HoAuAl (Pnma) by r2SCAN meta-GGA -> ħω_p 3.58 eV, rms Fermi velocity ⟨v_F²⟩^(1/2) 4.45 ×10⁵ m/s, figure of merit ρ_0λ 18.6 ×10⁻¹⁶ Ω m², minimum unscreened plasma frequency 2.70 eV, ω_p,max 4.63 eV, ρλ along the most favorable axis 10.9 ×10⁻¹⁶ Ω m²
ordered Rb₀.₅K₀.₅RhO₂ (P6̄m2, hexagonal) by r2SCAN meta-GGA -> electron effective mass m* 2.00 m_e